[r²SCAN+rVV10] H4SnNI3 (R3): electron effective mass m* = 0.39 m0
[GGA-PBEsol] SrSc2HfO6 (P-3m1): electron effective mass m* = 1.06 m0
[vdW-DF3-opt2] MgBeZn2O4 (I-42m): electron effective mass m* = 0.29 m0
[r²SCAN+D3(BJ)] LiAlSe2 (P-3m1): electron effective mass m* = 0.36 m0
[r²SCAN+D3(BJ)] lithium triniobate (LiNb3O8) (C2/c): electron effective mass m* = 1.56 m0
[GGA-PBEsol] GaAlSb2 (Pmm2) (remark: doubtful): electron effective mass m* = 0.04 m0
[HSE06] GaAl4As3Bi2 (R3m) (remark: doubtful: the gap is so narrow that the bands may be inverted): electron effective mass m* = 0.04 m0
[mBEEF] CsGaCdBr6 (P312): electron effective mass m* = 0.79 m0
[LDA] In2NbVO8 (P2): electron effective mass m* = 2.13 m0
[GGA-PBEsol] Zn4Al3GaAs4O4 (P1): electron effective mass m* = 0.10 m0
[HSE06] HgZn3SeTe3 (R3m): electron effective mass m* = 0.09 m0
[BLYP] SrHfP2O8 (P-3): electron effective mass m* = 0.76 m0